DFT results

[DFT (PBEsol)] Si(100)-(2×1), with one H on each dimer atom, band of the symmetric N-C stretch of CH3 bonded to N (mixed with the rock of CH3 bonded to N; 2 modes per cell) at the reacting site after the step Si-H* + HfCp(NMe2)3 → Si-Hf(C5H5)(NMe2)2* + HNMe2, 1.2 nm² cell (remark: the product may have lower forms): mean length of the stretching bonds = 1.447 Å